HfLi2N2 [P-3m1]
functional: r2SCAN
net magnetic moment μ: 0.00 μB per atom

Rh4Ba3Ge4 [I-43m]
functional: PBE
net magnetic moment μ: 0.00 μB per atom

RbAuC2 [P4/mmm]
functional: r2SCAN
net magnetic moment μ: 0.00 μB per atom

NiTlCs2O4 [I-4]
functional: r2SCAN+U
net magnetic moment μ: 0.00 μB per atom

CaZnGe [Pnma]
functional: HSE06
net magnetic moment μ: 0.00 μB per atom

NaCsS [Pnma]
functional: HSE06
net magnetic moment μ: 0.00 μB per atom

Zr2CeSi2C [P4/mmm]
functional: PBE
net magnetic moment μ: 0.00 μB per atom

IrCuS2 [Pnma]
functional: r2SCAN
net magnetic moment μ: 0.00 μB per atom

Pb2O(SO4) [C2/m]
functional: r2SCAN+rVV10
net magnetic moment μ: 0.00 μB per atom

ZnNaRbS2 [C2/c]
functional: HSEsol
net magnetic moment μ: 0.00 μB per atom

In6SCl4 [P4/mnc]
functional: r2SCAN+rVV10
net magnetic moment μ: 0.00 μB per atom

CsCoO2 [Fd-3m]
functional: r2SCAN
remark: the magnetic order is undecided
net magnetic moment μ: 0.25 μB per atom

barium tungstate (BaWO4) [I-42m]
functional: HSE06
net magnetic moment μ: 0.00 μB per atom

sodium tetratungstate (Na2W4O13) [Cm]
functional: r2SCAN+rVV10
net magnetic moment μ: 0.00 μB per atom

MgSrSi [Pnma]
functional: r2SCAN
net magnetic moment μ: 0.00 μB per atom

C2N4Cl4 [P-1]
functional: r2SCAN+D4
net magnetic moment μ: 0.00 μB per atom

SrCdSi2O6 [C2/c]
functional: r2SCAN
net magnetic moment μ: 0.00 μB per atom

Al2TeS2 [I41md]
functional: HSEsol
net magnetic moment μ: 0.00 μB per atom

Nb6Co16Si7 [Fm-3m]
functional: r2SCAN
net magnetic moment μ: 0.00 μB per atom

AlPt2Lu2 [Immm]
functional: r2SCAN
net magnetic moment μ: 0.00 μB per atom

PH6N [Cm]
functional: r2SCAN+D4
net magnetic moment μ: 0.00 μB per atom

AlZnCsSe3 [P2221]
functional: r2SCAN
net magnetic moment μ: 0.00 μB per atom

NbRe [Pm-3m]
functional: r2SCAN
net magnetic moment μ: 0.00 μB per atom

Th5Si3N [P63/mcm]
functional: r2SCAN
net magnetic moment μ: 0.00 μB per atom

cesium peroxide (Cs2O2) [Immm]
functional: r2SCAN+rVV10
net magnetic moment μ: 0.00 μB per atom

RBBF (RbBe2(BO3)F2) [R-3c]
functional: r2SCAN
net magnetic moment μ: 0.00 μB per atom

Al6Mn6Dy [Imm2]
functional: r2SCAN
remark: 4f moments left out
net magnetic moment μ: 0.00 μB per atom

HgAgSI [P2221]
functional: r2SCAN
net magnetic moment μ: 0.00 μB per atom

CaLiC2N [R3m]
functional: r2SCAN+rVV10
net magnetic moment μ: 0.00 μB per atom

In3LuCl6 [R3]
functional: PBE
net magnetic moment μ: 0.00 μB per atom

Cs2IBr5 [P21/m]
functional: r2SCAN+rVV10
net magnetic moment μ: 0.00 μB per atom

CoBa2O3 [C2/m]
functional: r2SCAN+U
net magnetic moment μ: 0.00 μB per atom